a C dangling bond (backed by three Si) with added SH near the interface of SiO2 on the polar faces of 4H-SiC, 0.9 Å into the 4H-SiC from interface 2, the C face, (000-1), of 4H-SiC against SiO2 | DFT-r2SCAN (remark: one site in one model; a lower structure may be missing; the same calculation in HSE06 missed its lab check) | Et − Ev (+1/0), 4H-SiC: 0.12 eV